Task: estimate the rVV10 result for ordered HfBr2.5Cl0.5 (Amm2, No. 38).
Answer: cell volume per atom 29.4 Å³ per atom

Task: estimate the r²SCAN result for MgCd4Se3Te2 (R3m, No. 160) (remark: without LO-TO splitting).
Answer: top zone-centre optical mode 265 cm⁻¹

Task: estimate the MN15 result for KRb3Sr4Bi4 (I4mm).
Answer: calculated E_g^dir 1.966 eV

Q: What does HSE12 give for InGa2SbAs2 (Imm2, No. 44)?
A: The cell volume per atom is 26.5 Å³ per atom.

Q: What does GGA-PBEsol give for NaLiAg2HfS4 (P-42m, No. 111) (-2% biaxial strain parallel to (001)) (remark: without LO-TO splitting)?
A: The top zone-centre optical mode is 418 cm⁻¹.

Task: estimate the GGA-PBEsol result for Mg3Pd2Cu (P4/mmm, No. 123).
Answer: lowest ω_opt(Γ) (< 0 if imaginary) 92.77 cm⁻¹, ρ_ph(300 K) in the ab plane 6.068 micro-ohm cm, phonon contribution to the c-axis resistivity at 300 K 5.300 micro-ohm cm, EPC constant λ 0.248 and electron mean free path at 300 K 20.05 nm

Q: What does HSE give for TiMoZn4 (P4/mmm)?
A: The incompressibility is 121 GPa.

Q: What does r2SCAN+D3(BJ) give for Hf2NbSe2Te4 (P3m1) (+0.5% uniaxial strain along [11-20])?
A: The unit-cell parameter a is 3.793 Å, the lattice parameter c is 19.85 Å, the ρ_calc is 7.486 g/cm^3, the mean nearest-neighbour (NN) spacing is 2.780 Å, the shortest bond length from Se to its first coordination sphere is 2.676 Å and the distance from Se to its farthest first-shell neighbor is 2.681 Å.